Computed values

Task: estimate the TASK result for O vacancy with added H near the amorphous Al2O3/amorphous In3GaZn2O8 interface (5.2 Å into the amorphous Al2O3 from interface 1) (remark: one site in one model; shallow levels aren't counted; the passivant doesn't stay bonded at the defect; includes a wider rearrangement of the stack).
Answer: stable charge state at the VBM of amorphous In3GaZn2O8 3 e and stable charge state with the Fermi level at the conduction band minimum of a-In3GaZn2O8 1 e

Task: estimate the r2SCAN meta-GGA result for O vacancy with added H near the amorphous HfO2/amorphous In3GaZn2O8 interface (1.2 Å into the amorphous In3GaZn2O8 from interface 1) (remark: one site in one model; shallow levels aren't counted; the passivant doesn't stay bonded at the defect; a nearby site is lower; a lower state of another sort isn't counted; includes a wider rearrangement of the stack; its depth differs with its charge).
Answer: stable charge state at the VBM of amorphous In3GaZn2O8 3 e and stable charge state with the Fermi level at the conduction band minimum of a-In3GaZn2O8 1 e